Simulation summary

Crystal; Theory; Remark; Result
hexagonal LaCu2(0001) with a cubic V3Si(111) overlayer; r2SCAN+rVV10; -; "work of separation 3.63 J/m2; shortest interatomic distance across the interface 2.36 Å; Φ(V3Si) − Φ(LaCu2) -0.436 eV"
I-42d SiO2(001) on P213 RuSi(100); r2SCAN+rVV10; -; "work of separation 2.63 J/m2; shortest interatomic distance across the interface 1.70 Å; interface dipole Δ 3.52 eV"
orthorhombic Sr2Si(001) with a cubic MgS(100) overlayer; r2SCAN+rVV10; -; "work of separation 0.639 J/m2; shortest interatomic distance across the interface 2.63 Å; interface dipole Δ 0.919 eV"
I4/mmm MoSi2(101) on P63/mmc Ru(10-11), fit 4; r2SCAN+rVV10; -; "work of separation 4.99 J/m2; shortest interatomic distance across the interface 2.25 Å; Φ(MoSi2) − Φ(Ru) 0.116 eV"
B2 TiRe(100) with a hexagonal PdTe(10-10) overlayer; r2SCAN+rVV10; -; "work of separation 3.16 J/m2; shortest interatomic distance across the interface 2.62 Å; Φ(PdTe) − Φ(TiRe) 0.277 eV"
cubic InP(110) with a hexagonal InN(11-20) overlayer, fit 2; r2SCAN+rVV10; -; "work of separation 1.21 J/m2; shortest interatomic distance across the interface 1.73 Å; interface dipole Δ -0.383 eV"
apatite Ca5P3O12F(0001) with a cubic PdCu3(111) overlayer; r2SCAN+rVV10; this method failed a lab check: work of separation; work of separation 0.570 J/m2
cubic Cu3Au(110) with a WC-type ZrTe(10-10) overlayer, fit 4; r2SCAN+rVV10; -; "work of separation 1.26 J/m2; shortest interatomic distance across the interface 2.68 Å; Φ(ZrTe) − Φ(Cu3Au) -0.142 eV"
I-42d CdSnAs2(101) on I41/amd HfSiO4(100); r2SCAN+rVV10; -; "work of separation 0.566 J/m2; shortest interatomic distance across the interface 2.38 Å; interface dipole Δ 0.0738 eV"
trigonal Pr2O3(0001) with a cubic Lu2O3(110) overlayer; r2SCAN+rVV10; -; "work of separation 1.49 J/m2; shortest interatomic distance across the interface 2.10 Å; interface dipole Δ -0.694 eV"
Pm-3m CsPbBr3(100) on P4/nmm SrTiN2(001); r2SCAN+rVV10; -; "work of separation 0.676 J/m2; shortest interatomic distance across the interface 2.34 Å; interface dipole Δ 2.32 eV"
Pbam PbZrO3(100) on Fddd Ag2SeO4(011); r2SCAN+rVV10; -; "work of separation 0.902 J/m2; shortest interatomic distance across the interface 2.09 Å; interface dipole Δ -1.01 eV"
tetragonal Sr2ZnN2(110) with a cubic BaO(100) overlayer, fit 3; r2SCAN+rVV10; -; "work of separation 0.544 J/m2; shortest interatomic distance across the interface 2.72 Å; interface dipole Δ -1.22 eV"
hexagonal InN(11-20) with a zinc-blende ZnTe(110) overlayer; r2SCAN+rVV10; -; "work of separation 1.00 J/m2; shortest interatomic distance across the interface 1.91 Å; interface dipole Δ 0.0499 eV"
hexagonal Co(10-10) with a cubic Co2MnSi(211) overlayer; r2SCAN+rVV10; -; "work of separation 5.40 J/m2; shortest interatomic distance across the interface 2.37 Å; Φ(Co2MnSi) − Φ(Co) -0.544 eV"
hexagonal Pm(0001) with a cubic HfRu(110) overlayer; r2SCAN+rVV10; -; "work of separation 3.09 J/m2; shortest interatomic distance across the interface 2.73 Å; Φ(HfRu) − Φ(Pm) 1.15 eV"
SnSe(010) [Cmcm] with an orthorhombic Ni3B(010) overlayer; r2SCAN+rVV10; this method failed a lab check: work of separation; work of separation 2.30 J/m2
Pm-3m BaMoO3(111) on R-3m As(0001); r2SCAN+rVV10; -; "work of separation 1.82 J/m2; shortest interatomic distance across the interface 2.50 Å; Φ(BaMoO3) − Φ(As) -0.480 eV"
cubic PbSe(110) with a rhombohedral KLuS2(10-14) overlayer, fit 2; r2SCAN+rVV10; -; "work of separation 0.481 J/m2; shortest interatomic distance across the interface 2.96 Å; interface dipole Δ -0.555 eV"
tetragonal NiSi3P4(101) with an orthorhombic ScAlN2(100) [wurtzite (11-20)] overlayer; r2SCAN+rVV10; -; "work of separation 2.10 J/m2; shortest interatomic distance across the interface 1.72 Å; interface dipole Δ -2.93 eV"
tetragonal Sr4As2O(101) with a cubic NiAl(110) overlayer, fit 3; r2SCAN+rVV10; this method failed a lab check: work of separation; work of separation 1.21 J/m2
palmierite-type Sr3V2O8(0001) with a tetragonal MoO2(101) overlayer; r2SCAN+rVV10; this method failed a lab check: work of separation; work of separation 1.30 J/m2
fcc Ag(111) with a bcc Na(111) overlayer; r2SCAN+rVV10; -; "work of separation 1.09 J/m2; shortest interatomic distance across the interface 2.89 Å; Φ(Na) − Φ(Ag) -1.84 eV"
monoclinic YTaO4(001) with a ferroelectric orthorhombic ZrO2(210) overlayer; r2SCAN+rVV10; -; "work of separation 1.85 J/m2; shortest interatomic distance across the interface 2.14 Å; interface dipole Δ -0.548 eV"
rhombohedral B6P(01-12) with a fcc Rh(110) overlayer; r2SCAN+rVV10; this method failed a lab check: work of separation; work of separation 3.86 J/m2
bilayer VSiTe3; r2SCAN+rVV10; this method failed a lab check: work of separation; work of separation 0.297 J/m2
α-MoB(001) with a fcc Al(100) overlayer, fit 2; r2SCAN+rVV10; -; "work of separation 3.29 J/m2; shortest interatomic distance across the interface 2.10 Å; Φ(Al) − Φ(MoB) -0.374 eV"
Ruddlesden-Popper Ba2ZrS4(001) with a cubic Mo3Ge(100) overlayer; r2SCAN+rVV10; this method failed a lab check: work of separation; work of separation 1.71 J/m2
Fm-3m SrF2(110) on F-43m SiGe(110), fit 2; r2SCAN+rVV10; -; "work of separation 0.223 J/m2; shortest interatomic distance across the interface 3.08 Å; interface dipole Δ -0.207 eV"
tetragonal Nb5Te4(110) with a tetragonal Ti5Te4(110) overlayer, fit 2; r2SCAN+rVV10; -; "work of separation 1.26 J/m2; shortest interatomic distance across the interface 2.71 Å; Φ(Ti5Te4) − Φ(Nb5Te4) -0.0907 eV"
Pnma BaI2(001) on Fm-3m HfO2(111), fit 2; r2SCAN+rVV10; -; "work of separation 0.484 J/m2; shortest interatomic distance across the interface 2.55 Å; interface dipole Δ -0.302 eV"
P-3m1 ZrS2(0001) on I4/mmm Ca4Bi2O(001); r2SCAN+rVV10; -; "work of separation 0.581 J/m2; shortest interatomic distance across the interface 2.90 Å; interface dipole Δ 1.15 eV"